First-principles data

Compound; Space group; Case; Theory; Remark; Result
amorphous SiO2 with 4.1×10¹⁴ OH/cm²; -; "reaction O-H* + Hf(MeCp)2Me(OMe) → O-Hf(MeCp)2Me* + MeOH (Hf(MeCp)2Me(OMe) = methoxo(methyl)bis(methylcyclopentadienyl)hafnium) at a full inhibitor layer of (dimethylamino)trimethylsilane (bound by SiMe3(NMe2) + H* → SiC3H9* + C2H7N; 2.8 per nm²), less one molecule per cell,, cell footprint 1.45 nm², gas pressure set to 10 Pa"; transition-state theory on optB88-vdW//r²SCAN+rVV10; "not checked against measurements; an unconfirmed saddle; one patch of a glass that a learned potential made; the separated products may be too high; the slab has a lower form; with estimated vibrations"; "log10 of the net rate per site in s⁻¹ at 150 °C, for this reaction in the absence of competing ones -1.0; log10 of the net rate per site in s⁻¹ at 250 °C, for this reaction in the absence of competing ones -0.8; log10 of the net rate per site in s⁻¹ at 350 °C, for this reaction in the absence of competing ones -0.9"
Cu adatom on Hf(0001); -; -; PBEsol; the same calculation in r2SCAN+rVV10 missed its lab check on barriers; adatom migration barrier for hopping in the most favorable direction 0.118 eV
amorphous ternary oxide containing indium and zinc in a mole ratio of 1 to 1; -; In atom (bonded to 5 O at 2.07 to 2.29 Å), undefected host, quenched structure no. 1; r²SCAN with semicore states; "such values missed their lab check, which had only other elements; a learned potential made the glass"; C_Q(¹¹⁵In) -250 MHz
amorphous In-Ga-Zn oxide (In:Ga:Zn = 2:1:1); -; "O atom (bonded to 3 In and 1 Zn; 3.44 Å from the defect) at an O vacancy (charge 0; the missing O was bonded to 2 In, 1 Ga and 1 Zn; nearest metals Zn at 1.4 Å, In at 2.3 Å, In at 2.4 Å, Ga at 2.4 Å and Zn at 3.5 Å)"; HSE06 on r²SCAN geometries; "such values missed their lab check; a learned potential made the glass; it may ionize in a larger cell"; ¹⁷O quadrupolar coupling constant C_Q 2.21 MHz
amorphous phase of In-Ga-Zn-O with 10:1:1 cation stoichiometry; -; "O atom (bonded to 4 In; 3.42 Å from the defect) at an O vacancy holding one H (charge -1; as H on metal; the missing O was bonded to 3 In; nearest metals In at 2.1 Å, In at 2.2 Å, In at 2.4 Å, Ga at 2.9 Å and In at 3.5 Å)"; LAK on r²SCAN geometries; "such values missed their lab check; a learned potential made the glass; it may ionize in a larger cell; metals trap two of the electrons, and in HSE06 such forms are almost never as stable as charge +1; includes a lasting rearrangement of the glass"; ¹⁷O quadrupolar coupling constant C_Q 1.97 MHz
amorphous SiOCN with 11 at.% H (Si40O40N18C10H14 model); -; one CH4 molecule, at one cell's bottleneck, in a ring of 9 Si, 2 C, 4 N and 3 O atoms, centred 1.66 Å from the nearest atom of the undisturbed glass, closest contact H to H 1.79 Å, at the transition state; r²SCAN+rVV10; the glass is a bond-switching model; "rigid-host harmonic frequency ω of guest mode 7 (in descending order of frequency) 1360 cm^-1; rigid-host harmonic frequency ω of guest mode 8 (in descending order of frequency) 1330 cm^-1; rigid-host harmonic frequency ω of guest mode 9 (in descending order of frequency) 1290 cm^-1; rigid-host harmonic frequency ω of guest mode 10 (in descending order of frequency) 570 cm^-1; rigid-host harmonic frequency ω of guest mode 11 (in descending order of frequency) 500 cm^-1; rigid-host harmonic frequency ω of guest mode 12 (in descending order of frequency) 400 cm^-1"
low-density a-InGaZnO4 model with ρ = 4.75 g·cm⁻³; -; "O vacancy holding one H (charge 0; as H on metal; the missing O was bonded to 2 In and 1 Zn; nearest metals Zn at 1.7 Å, In at 2.3 Å, In at 2.4 Å, Ga at 3.2 Å and Ga at 3.7 Å)"; HSE06 on r²SCAN geometries; "not checked against measurements; a learned potential made the glass; this form is never the stable one in HSE06"; "standard deviation of the full EPR spectrum due to In, Ga and H hyperfine splittings 518.9 mT; RMS field spread σB of the whole In, Ga and H EPR hyperfine pattern about its center of gravity (largest single-nucleus contribution excluded) 32.9 mT; normalized participation ratio of the spin density (~170-atom cell) 0.029"
gallium mononitride (GaN); -; Ag-on-Ga substitution, q = -2, n_def = 1 × 10²⁰ cm⁻³, no scattering by free carriers; HSE06 (partly with r²SCAN force constants) + T-matrix and Boltzmann transport; "the same calculation in r2SCAN missed its lab check on dopants that give free carriers; the defect's scattering is probably a little low"; "mean phonon-defect scattering rate τ⁻¹ at 1 THz from the force-constant perturbation VK alone 0.12 ns⁻¹; mean phonon-defect scattering rate τ⁻¹ at 1.5 THz from the force-constant perturbation VK alone 0.67 ns⁻¹; mean phonon-defect scattering rate τ⁻¹ at 2 THz from the force-constant perturbation VK alone 3.3 ns⁻¹; mean phonon-defect scattering rate τ⁻¹ at 3 THz from the force-constant perturbation VK alone 150 ns⁻¹; mean phonon-defect scattering rate τ⁻¹ at 4 THz from the force-constant perturbation VK alone 61 ns⁻¹; mean phonon-defect scattering rate τ⁻¹ at 6 THz from the force-constant perturbation VK alone 75 ns⁻¹"
diamond (carbon); -; substitutional Os atom, most favourable atomic arrangement for each defect charge; HSE06; -; "Ω_rel at q = 0 13.6 Å^3; formation energy sensitivity to equibiaxial tensile strain in the (001) plane for the defect with charge 0, ∂E_form/∂ε -703 meV/%; strain derivative of the defect formation energy under uniaxial tension along [110], charge state 0 -348 meV/%"
an isolated pair of neutral Cu and Nb atoms; -; lowest electronic state found, relative to the separate atoms; scalar-relativistic r²SCAN; not checked against measurements; "pair interaction energy at an interatomic distance of 0.7 Å 553.9 eV; pair interaction energy at an interatomic distance of 0.8 Å 315.0 eV; pair interaction energy at an interatomic distance of 0.9 Å 187.8 eV; pair interaction energy at an interatomic distance of 1 Å 115.3 eV; pair interaction energy at an interatomic distance of 1.1 Å 71.52 eV; pair interaction energy at an interatomic distance of 1.2 Å 44.33 eV"
single Ti atom on freestanding 1H-TaS2 monolayer with an S divacancy formed by removing the top and bottom S atoms of one column; -; -; r²SCAN+rVV10 on rev-vdW-DF2 geometries; "this method missed its lab check; noisy, as this method makes the sheet falsely magnetic"; "E_ads at the most favorable site, referenced to the isolated atom, positive for binding 5.64 eV; transition-state energy for penetration relative to the free atom -2.60 eV; energy at the most stable site relative to an adatom on the pristine sheet 0.15 eV; saddle-point energy for permeation through the sheet, relative to an adatom on the pristine sheet 3.18 eV"
4H-carborundum; P63mc; Mo interstitial, total spin moment of 3 μB in the +3 charge state and 2 μB in the +2 charge state; HISS; "the spin is unsure; such values missed their lab check"; "reorganisation energy λ for q = +3, starting at the q = +2 equilibrium geometry 0.37 eV; HR factor, q = +3, starting at the q = +2 geometry 6.2; effective phonon energy ħΩ in charge state +3, along the +3/+2 configuration coordinate 51 meV; reorganisation energy λ for q = +2, starting at the q = +3 equilibrium geometry 0.38 eV; HR factor, q = +2, starting at the q = +3 geometry 6.3; effective phonon energy ħΩ in charge state +2, along the +3/+2 configuration coordinate 52 meV"